First-principles data

| Compound | Symmetry | System | Theory | Result |
|---|---|---|---|---|
| SnZr3S8 | Imm2, #44 | - | rev-vdW-DF2 | density of states within about 0.4 eV of the Fermi energy 0.273 states/eV per atom |
| GaAl3P4 | P-43m, #215 | +1.5% uniaxial deformation along [001], cell otherwise fixed | HSE06@PBE | calculated band gap 2.3 eV |
| SrC2N2S2 | C2/c, #15 | -2.4% uniaxial deformation along [010], cell otherwise fixed | PET-OMat-S (machine-learned potential) | strain energy per atom 1.926 meV per atom; σ (uniaxial, tension positive) -1.218 GPa |
| Mg4VN4 | P-43m | +1.2% biaxial strain in the (110) plane | HSE06 | total magnetic moment per atom 0.1 μB per atom |
| CaAl2ZrO6 | I-42m | at 5 GPa | rigid-ion Morse (force field) | average volume per atom 10 A^3/atom |
| CsCuMnF6 | C2/c | - | PBE+U | total magnetic moment per atom 0.0 μB per atom |
| Co4GeSi3 | R3 | -2.25% biaxial strain in the (0001) plane | GFN1-xTB (tight binding) | strain energy per atom 10.12 meV per atom; half-trace of the in-plane stress tensor (compression negative) -6.516 GPa |
| Ge3SiO8 | C2 | +2% uniaxial strain along [100] | PBE | maximum first-shell bond length around oxygen 1.770 Å; avg. transverse strain εT -0.423 % |
| Re2Se3S | - | 2D form, under an in-plane biaxial strain of -0.75% | PBE | reciprocal of the direction-averaged inverse hole effective mass 1.198 m_0 |
| MgHgSeTe | P3m1 | - | PET-OMat-S (machine-learned potential) | E_f -0.6 eV atom⁻¹ |
| CrTiO4 | Pmn21, #31 | - | CHGNet 0.3.0 (machine-learned potential) | lowest zone-center optical phonon frequency (negative if imaginary) -257.7 cm^-1 |
| SrMg2N2 | P4mm | -1.5% uniaxial strain along [100] | PBEsol | static relative permittivity 22 |
| Ag2Al2SSe3 | P3m1 | - | HSE06 | calculated band gap 0.0 eV |
| AuPt | Pm-3m, #221 | - | EAM (force field) | relative energy E_rel (reference: Pm structure) 12.61 meV per atom |
| IrLiCs2C6N6 | Fm-3m, #225 | ε_biax = +1.2% in the (001) plane | HSE06@PBE | calculated lowest direct band-gap energy E_dir 7.035 eV |
| L12 Al3Lu | - | - | MACE-MPA-0 (machine-learned potential) | average volume per atom 18 A^3/atom |